DFT results

Task: estimate the hybrid DFT (HSE06) result for Y$_{4}$Ga$_{3}$Zn in Imm2, No. 44 (remark: doubtful: it includes the strain energy of another functional's geometry).
Answer: ΔE$_{f}$ -0.3 eV per atom

Task: estimate the PET-OMAD-S (machine-learned potential) result for SnMg$_{2}$S$_{3}$ in P-3m1, No. 164.
Answer: ΔE$_{f}$ -1.1 eV per atom

Task: estimate the r²SCAN-L result for ordered ScGa$_{0.5}$Al$_{1.5}$P$_{3}$ in P31m, No. 157.
Answer: ΔE$_{f}$ -0.8 eV per atom

Q: What does DFT (PBEsol) give for Hg2ZnCd3Se6 in P1?
A: The ΔE$_{f}$ is -0.5 eV per atom.

Task: estimate the PET-OMat-S (machine-learned potential) result for GaAlBAs3 in P3m1.
Answer: ΔE$_{f}$ -0.1 eV per atom

Task: estimate the SevenNet-l3i5 (machine-learned potential) result for ordered Cd$_{0.2}$Hg$_{0.8}$Se$_{0.4}$S$_{0.2}$Te$_{0.4}$ in Cm, No. 8.
Answer: ΔE$_{f}$ -0.2 eV per atom

Q: What does hybrid DFT (HSE06) give for Mo$_{5}$NbW$_{2}$ in C2/m, No. 12?
A: The ΔE$_{f}$ is -0.1 eV per atom.

Task: estimate the DFT (PBEsol) result for SnHgSe$_{2}$ in P4/mmm, No. 123.
Answer: ΔE$_{f}$ -0.3 eV per atom

Task: estimate the optB88-vdW result for Cu$_{2}$LiY$_{3}$ in P4/mmm, No. 123.
Answer: ΔE$_{f}$ -0.2 eV per atom

Q: What does PET-MAD-S 1.6 (machine-learned potential) give for Zn$_{2}$CdBeTe$_{4}$ in Cm, No. 8?
A: The ΔE$_{f}$ is -0.5 eV per atom.

Q: What does optB88-vdW give for Al$_{3}$CuNiRh in P4mm, No. 99?
A: The ΔE$_{f}$ is -0.7 eV per atom.

Q: What does r²SCAN+SOC give for Ag3GeS4 in I-42m?
A: The ΔE$_{f}$ is -0.2 eV per atom.

Task: estimate the OFR2 result for PtNi$_{3}$Ta$_{6}$ in Amm2, No. 38 (remark: doubtful: it includes the strain energy of another functional's geometry).
Answer: ΔE$_{f}$ -0.2 eV per atom

Q: What does hybrid DFT (HSE06) give for CaB$_{2}$SiS$_{6}$ in P1, No. 1 (remark: doubtful: it includes the strain energy of another functional's geometry)?
A: The ΔE$_{f}$ is -0.9 eV per atom.

Task: estimate the hybrid DFT (HSE06) result for GaAl6P7 in R3m (remark: doubtful: it includes the strain energy of another functional's geometry).
Answer: ΔE$_{f}$ -0.7 eV per atom

Q: What does optB88-vdW give for barium metaplumbate (BaPbO$_{3}$) in R-3, No. 148?
A: The ΔE$_{f}$ is -2.0 eV per atom.

Q: What does RPA@r²SCAN give for OsCeSi$_{3}$ in I4mm, No. 107?
A: The ΔE$_{f}$ is -0.6 eV per atom.

Q: What does WC give for CdPb$_{2}$SSe$_{2}$ in Imm2, No. 44 (remark: doubtful: it includes the strain energy of another functional's geometry)?
A: The ΔE$_{f}$ is -0.5 eV per atom.

Q: What does MS-PBEl give for Pb$_{3}$Ge$_{7}$ in R3m, No. 160 (remark: doubtful: it includes the strain energy of another functional's geometry)?
A: The ΔE$_{f}$ is 0.2 eV per atom.

Task: estimate the AM05 result for Mg$_{3}$SnSeTe$_{3}$ in Pmm2, No. 25.
Answer: ΔE$_{f}$ -0.6 eV per atom

Q: What does hybrid DFT (HSE06) give for Ba4SeTe3 in Cmmm?
A: The ΔE$_{f}$ is -2.1 eV per atom.

Task: estimate the DFT (PBEsol) result for FeRbO$_{6}$Cl in P312, No. 149.
Answer: ΔE$_{f}$ -0.6 eV per atom

Q: What does MACE-MPA-0 (machine-learned potential) give for Sn$_{4}$Ag in Ccce, No. 68?
A: The ΔE$_{f}$ is 0.0 eV per atom.

Q: What does PET-MAD-S 1.6 (machine-learned potential) give for InCs$_{4}$F$_{5}$ in I4, No. 79?
A: The ΔE$_{f}$ is -2.7 eV per atom.